First-principles data

DFT-PBE gives trigonal Al2 N1 P1 in P3m1 (+2.4% uniaxial strain along [1-100]) a unit cell dimension a of 3.545 Å, a c-axis length of 5.767 Å, a density of 2.660 g/cm^3, a ⟨d_NN⟩ of 2.037 Å, a smallest first-neighbour distance of phosphorus of 2.266 Å and a maximum first-shell bond length around phosphorus of 2.374 Å.

DFT (r2SCAN) predicts that monoclinic ordered In₀.₂₅Al₀.₇₅N in Cm (+3% uniaxial strain along [010]) has a unit cell dimension a of 11.69 Å, a unit cell dimension b of 3.298 Å, a c-axis length of 5.520 Å, a density of 4.439 g/cm^3, a ⟨d_NN⟩ of 1.922 Å and a smallest first-neighbour distance of nitrogen of 1.857 Å.

DFT-PBEsol gives orthorhombic F5 I1 Pb3 in Cmc2₁ (at 3 GPa) a unit cell dimension a of 4.195 Å, a unit cell dimension b of 7.269 Å, a c-axis length of 21.82 Å, a density of 8.421 g/cm^3, a ⟨d_NN⟩ of 2.510 Å and a smallest first-neighbour distance of lead of 2.289 Å.

DFT-PBE predicts that tetragonal Hf2 O8 Si1 Ta1 in P4̄m2 (at 1.5 GPa) has a unit cell dimension a of 3.514 Å, a c-axis length of 10.46 Å, a density of 8.920 g/cm^3, a ⟨d_NN⟩ of 1.989 Å and a mean bond length between the Ta site and its 4 nearest neighbours of 1.988 Å.